Calculated properties

ZnGaSnSb3 (space group Imm2), holes
functional: r2SCAN + spin-orbit coupling
remark: The undoped crystal's own electrons and holes change the coefficient by 10 μV/K or more up to 10¹⁹ per cm³ at 300 K, up to 10²⁰ at 600 K and up to 10²⁰ at 900 K, and the second set's often at heavier doping and lower temperature too. Those values, of which some even have their sign reversed, hang on the gap, and on giving electrons and holes the same relaxation time. r2SCAN can close a real gap
largest ratio of power factor to scattering time at 900 K: 35 ×10¹⁰ W/(m K² s)

P-43m Cu3TaSe4(100) on P4/nmm Ba2OTe(001)
functional: r2SCAN+rVV10
W_sep: 0.53 J m⁻²
dipole-induced potential shift at the interface: 1.43 eV

rhombohedral LaAlO3 (space group R-3c), Mg on Al's site next to interstitial H
functional: HSE06 hybrid DFT
remark: a level of Mg_Al–H_i may be missing; shallow levels aren't counted
most positive stable net charge: 2 e
lower limit of the stable charge-state range: -2 e

Mn3Rh3Pt2 (space group Cmmm, #65)
functional: r2SCAN meta-GGA
Vzz at the Pt nucleus: 10.3 ×10²¹ V/m²
(Vxx − Vyy)/Vzz at the Pt site: 0.21

SrLaO2(O2) (space group Cm)
functional: r2SCAN meta-GGA
O rms displacement from equilibrium along a, ⟨u_a²⟩^(1/2), at 298 K: 0.111 Å
square root of the b-axis mean-square displacement of O at 298 K: 0.129 Å
rms vibrational amplitude of oxygen in the c direction at 298 K: 0.109 Å

NiRh2Ir3 (space group C2/c, #15)
functional: r2SCAN + spin-orbit coupling
magnetic anisotropy constant K: 0.32 MJ/m³
MAE: 0.16 meV per magnetic atom
magnetocrystalline anisotropy field μ₀H_A: 3.2 T
magnetic hardness parameter √(K/(μ₀M_s²)): 2.52
upper bound on (BH)_max: 13 kJ/m³

SrHgTi2O6 (space group C2/c, #15)
functional: r2SCAN meta-GGA
Vzz at the Hg nucleus: -52.3 ×10²¹ V/m²
(Vxx − Vyy)/Vzz at the Hg site: 0.14

Zr5Pb3/AlGaN2(000-1) Schottky junction
functional: r2SCAN with HSE06 band edges
remark: this method failed its lab check
Schottky barrier Φn: 2.06 eV
Schottky barrier Φp: 2.12 eV

Na2PtO3 (space group Fddd, #70)
functional: r2SCAN + spin-orbit coupling
intrinsic thermopower at 900 K: -640 μV/K

GeV4Se8 (space group I-4m2, #119), neutral vacancy on the vanadium sublattice, V-rich conditions
functional: r2SCAN meta-GGA
remark: ends as Ge on V's site, 4.4 Å from a vacancy of Ge
formation enthalpy: 2.62 eV

Ge4TeSe3 (space group R3m)
functional: r2SCAN+rVV10
rms vibrational amplitude of germanium in the c direction at 298 K: 0.122 Å
square root of the mean-square displacement (MSD) of Ge along an axis normal to c at 298 K: 0.117 Å
rms vibrational amplitude of tellurium in the c direction at 298 K: 0.104 Å
square root of the mean-square displacement (MSD) of Te along an axis normal to c at 298 K: 0.095 Å
rms vibrational amplitude of selenium in the c direction at 298 K: 0.130 Å
square root of the mean-square displacement (MSD) of Se along an axis normal to c at 298 K: 0.111 Å

cubic Sc2O3 (space group Ia-3, #206), Hf substitutional on Sc, 24d (0.29, 0, 0.25), at the defect's most favourable chemical potentials
functional: r2SCAN with HSE06 band edges
defect formation energy at mid-gap: -1.67 eV